rutile VO₂, (110) slab, 9.6 Å thick film | r2SCAN+D3(BJ)-ATM | DOS near E_F (about ±0.2 eV): 0.359 states/eV per atom | spin polarisation in the vicinity of the Fermi level: 100 % | maximum atom-resolved spin moment: 1.377 μ_B
intermetallic MgYRh (P6̄2m, #189), (101̄0) slab, 6.3 Å thick film | PBEsol | DOS near E_F (about ±0.2 eV): 0.406 states/eV per atom
NbVSi (Pnma), (001) surface, 11.8 Å film | N12 | DOS near E_F (about ±0.2 eV): 0.680 states/eV per atom
AlB2-type HfB₂, (112̄0) slab, 10.9 Å thick film | r2SCAN | DOS near E_F (about ±0.2 eV): 0.392 states/eV per atom
NiAs-type NbS (P6₃/mmc, #194), (112̄0) slab, 4.9 Å thick film | HSE06 (remark: doubtful) | DOS near E_F (about ±0.2 eV): 0.618 states/eV per atom
lanthanum indium antimonide (La₆In₂Sb), (101̄0)-cut slab, ~8 Å thick, indexed on the ordered crystal's axes, outermost In replaced by Al | HSE06 | DOS near E_F (about ±0.2 eV): 1.237 states/eV per atom
Pd2AsTe (P-6m2), (11-20) surface, 4.0 Å film | PBEsol (remark: doubtful) | DOS near E_F (about ±0.2 eV): 0.765 states/eV per atom
ScNi₂B₂C (I4/mmm, #139), (100) slab, 6.7 Å thick film | LDA | DOS near E_F (about ±0.2 eV): 0.583 states/eV per atom
intermetallic Hf₂Fe₃Sn (P6₃/mmc, #194), (101̄0) slab, 4.4 Å thick film | r2SCAN | DOS near E_F (about ±0.2 eV): 0.760 states/eV per atom | spin polarisation in the vicinity of the Fermi level: -35.16 % | maximum atom-resolved spin moment: 2.603 μ_B
MnP-type IrSi, (010) slab, 6.5 Å thick film | HSE06 | DOS near E_F (about ±0.2 eV): 0.314 states/eV per atom
tantalum selenide (Ta₂Se) (P4/nmm, #129), isolated sheet, 1 monolayer | LDA | DOS near E_F (about ±0.2 eV): 0.717 states/eV per atom
strontium magnesium gallium germanide (SrMgGaGe₂) (I4̄m2, #119), (100) slab, 4.3 Å thick film | PBEsol | DOS near E_F (about ±0.2 eV): 0.837 states/eV per atom